First-principles data

According to HSE06 on r2SCAN+rVV10 geometries, polar orthorhombic Hf$_{0.5}$Zr$_{0.5}$O$_{2}$ (space group 29) with cation-site Sr at 3.12% and compensating O vacancies on 1.56% of the O sublattice (Zr$_{16}$Hf$_{15}$SrO$_{63}$ SQS (one configuration), (111) film strained biaxially by -2%, collective polarization reversal, o-t-o path) (remark: the tetragonal structure is distorted) has a calculated band gap (at the transition state) of 5.24 eV. According to HISS, the Ca-H pair (Ca$_{\mathrm{Hf}}$–H$_{\mathrm{i}}$) in baddeleyite-type HfO$_{2}$ (spin magnetic moments of 1 and 0 μB in charge states +2 and +1, respectively) (remark: the same atoms are lower as another defect; the host itself traps this carrier about as well; this method missed its lab check) has a transition level above valence band (+2/+1) of 0.77 eV and a transition level below conduction band (+2/+1) of 5.81 eV.